First-principles data

CsRbMg2Sb2 [P4mm], neutral Cs vacancy, 24-atom cell, from the pure elements / DFT (LDA) (remark: doubtful: it includes the strain energy of another functional's geometry) / formation energy 2.1 eV
Bi₂La₃Te [P-3m1], neutral Te self-interstitial (Teᵢ), 24-atom supercell, elemental reference states / DFT-PBEsol / formation energy 1.7 eV
AlFe₄W [F-43m], neutral Al-on-Fe antisite (Al_{Fe}), 24-atom supercell, elemental reference states / MACE-MPA-0 (machine-learned potential) / formation energy -0.3 eV
S₈TaV₂W [P3m1], neutral S vacancy (Vac_{S}) (site 4 of 8), 36-atom supercell, elemental reference states / PET-OMat-S (machine-learned potential) (remark: doubtful: it includes the strain energy of another functional's geometry) / formation energy 3.2 eV
Ga₅O₈Zn [I-4m2], neutral O vacancy (V_{O}) (next to 4 Ga), 28-atom supercell, elemental reference states / DFT-HSE06 (remark: doubtful: it includes the strain energy of another functional's geometry) / formation energy 3.6 eV
As₃GaIn₅Sb₃ [P3m1], neutral In vacancy (V_{In}) (site 4 of 5), 36-atom supercell, elemental reference states / DFT-r2SCAN / formation energy 3.7 eV
In3GaTe4 [Cmmm], neutral Te-on-Ga antisite, 32-atom cell, from the pure elements / MACE-MPA-0 (machine-learned potential) / formation energy 0.7 eV
GeLa₂Ni₄Si₃ [P-4m2], neutral La-on-Ni antisite (La_{Ni}) (site 2 of 3), 30-atom supercell, elemental reference states / DFT (LDA) (remark: doubtful: it includes the strain energy of another functional's geometry) / formation energy 2.2 eV
Ga₆LaSc [P4/mmm], neutral Sc vacancy (V_{Sc}), 32-atom supercell, elemental reference states / DFT (LDA) (remark: doubtful: it includes the strain energy of another functional's geometry) / formation energy 2.9 eV
CsRbAgSb [P21/m], neutral Sb vacancy, 32-atom cell, from the pure elements / DFT-HSE06 (remark: doubtful: it includes the strain energy of another functional's geometry) / formation energy 3.2 eV
CdIn4Sb4Se [Cm], neutral Ar interstitial, 30-atom cell, from the pure elements / DFT-r2SCAN (remark: doubtful: it includes the strain energy of another functional's geometry) / formation energy 1.8 eV
Au₄SbSr [F-43m], neutral O at an interstitial site (Oᵢ), 24-atom supercell, elemental reference states / DFT-HSE06 (remark: doubtful: it includes the strain energy of another functional's geometry) / formation energy -0.9 eV
AlCo₄Cu₇ [Cm], neutral Co vacancy (V_{Co}) (next to 1 Al, 2 Co and 9 Cu), 36-atom supercell, elemental reference states / DFT-PBEsol / formation energy 1.0 eV
Rh₈Sb₂Zr [Immm], neutral Zr self-interstitial (Zrᵢ), 33-atom supercell, elemental reference states / r2SCAN+SOC / formation energy -2.9 eV
Cd₅S₇TeZn₃ [Cm], neutral O at an interstitial site (Oᵢ), 32-atom supercell, elemental reference states / DFT-PBEsol / formation energy -0.4 eV
Fe3Co [Cmmm], neutral Fe vacancy (site 1 of 3), 32-atom cell, Co-rich / DFT-PBEsol / formation energy 2.5 eV